First-principles data

rev-vdW-DF2 run on the reaction CH2CHCH2* → CH2CHCH* + H* on Al/Ir-terminated IrAl(110) (remark: not checked against measurements) finished: reaction energy with each species adsorbed separately = 0.25 eV
RPBE//rev-vdW-DF2 run on *Al(CH3)3 + *RuCl2(CO)3 → *Al(CH3)3Cl + *RuCl(CO)3 on Al-terminated RuAl(100) (remark: this method puts whole depositions too far uphill; an adsorbate has partly split) finished: reaction energy with each species adsorbed separately = -0.23 eV
r²SCAN+rVV10 run on fluorinated m-ZrO2(-111) with 18.0 F/nm², ligand transfer F* + Si(CH3)4 → CH3* + SiF(CH3)3, which hands CH3 to a top Zr atom (originally bonded to 5 F and 3 O), periodic surface cell, 1.33 nm² in area (remark: not checked against measurements; other bonds change too; the starting site has a lower form; the surface is metastable, as it has a lower form) finished: ΔE from separated reactants to adsorbed products, prior to desorption = 0.19 eV
rev-vdW-DF2 run on decomposition of surface-bound CH3NH to surface-bound CH2NH and hydrogen adatom on Rh(111) (remark: not checked against measurements) finished: reaction energy with each species adsorbed separately = -0.16 eV